First-principles data

When a recoiling Sb atom in Sb2Te3 (tetradymite structure, bonded to 6 Te, 140-atom cell at 0 K, at r2SCAN+rVV10's lattice, kicked about 3° off [11-20], 43° from pointing at a bonded neighbour, on a line that passes 0.2 Å from the Sb atom 4.3 Å ahead, one trajectory after a recoil of 7.57 eV) is calculated with r2SCAN molecular dynamics (remark: an atom ends near the limit at which its site counts as vacant), the final number of antimony vacancies (V_Sb) is 1 and the final number of tellurium vacancies (V_Te) is 0.00.